DFT results

Task: estimate the r2SCAN meta-GGA result for AgO8RbSe2 in C2/m, #12.
Answer: energy spacing of the two uppermost valence bands 0.02 eV

Q: What does r2SCAN meta-GGA give for NaLiCuBr3 in P21/m?
A: The energy spacing of the two uppermost valence bands is 0.17 eV.

Q: What does r2SCAN+rVV10 give for ClPmTe in P4/nmm, #129?
A: The energy spacing of the two uppermost valence bands is 0.00 eV.

Q: What does r2SCAN meta-GGA give for O3TeY3 in R-3, #148?
A: The energy spacing of the two uppermost valence bands is 1.93 eV.

Q: What does r2SCAN+rVV10 give for C10H14O5 in P-1?
A: The energy spacing of the two uppermost valence bands is 0.49 eV.

Q: What does r2SCAN meta-GGA give for Ca3O12SrTi4 in Pm, #6?
A: The energy spacing of the two uppermost valence bands is 0.02 eV.

Q: What does r2SCAN+rVV10 give for LuRbTe2 in P63/mmc, #194?
A: The energy spacing of the two uppermost valence bands is 0.00 eV.

Task: estimate the r2SCAN+rVV10 result for CaK2Te4Th in P2/m, #10.
Answer: energy spacing of the two uppermost valence bands 0.01 eV

Q: What does r2SCAN meta-GGA give for F4GaK in Cmcm, #63?
A: The energy spacing of the two uppermost valence bands is 0.00 eV.

Task: estimate the r2SCAN+rVV10 result for BaBi2MgSr in Cmc21, #36.
Answer: energy spacing of the two uppermost valence bands 0.13 eV

Task: estimate the r2SCAN+rVV10 result for FNSn2Sr6 in Fm-3m, #225.
Answer: energy spacing of the two uppermost valence bands 0.00 eV

Q: What does r2SCAN meta-GGA give for BaH6LaNa in P3, #143?
A: The energy spacing of the two uppermost valence bands is 0.00 eV.